Calculated properties

Formula & Space group & Case & Functional & Substitution energy [eV] \\
\hline
Cu3AsSe4 & I-42m & Ir substituting for Cu (site 2 of 2), 1 in 12 & PBEsol & 1.14 \\